When tetragonal Ca2IrPd3Sn4 [No. 115] is calculated with r²SCAN, the DOS at EF is 0.42 per eV per atom.

When tetragonal Ti2MnFe [No. 123] is calculated with r²SCAN, the DOS at EF is 0.61 per eV per atom.

When orthorhombic LaRh2Sn4 [No. 62] is calculated with r²SCAN, the DOS at EF is 0.31 per eV per atom.

We ran r²SCAN on Tm-124 (Ba2TmCu4O8) and found that its DOS at EF is 0.15 per eV per atom.

When rhombohedral Zn6Ga8Sn [No. 148] is calculated with r²SCAN, the DOS at EF is 0.29 per eV per atom.

When tetragonal Hf4NiZn3 [No. 123] is calculated with r²SCAN, the DOS at EF is 0.50 per eV per atom.

When orthorhombic Ni2Rh3Pt3 [No. 47] is calculated with r²SCAN, the DOS at EF is 1.03 per eV per atom.

When orthorhombic BaLaGa4 [No. 71] is calculated with r²SCAN, the DOS at EF is 0.51 per eV per atom.

When tetragonal La2Rh4PtGe3 [No. 115] is calculated with r²SCAN, the DOS at EF is 0.56 per eV per atom.

When RbMnZrS3 [Cmcm] is calculated with r²SCAN, the DOS at EF is 0.22 per eV per atom.

We ran r²SCAN on tetragonal Ca2RuIrSi2 [No. 115] and found that its DOS at EF is 0.45 per eV per atom.

When orthorhombic RhIn3 [No. 62] is calculated with r²SCAN, the DOS at EF is 0.39 per eV per atom.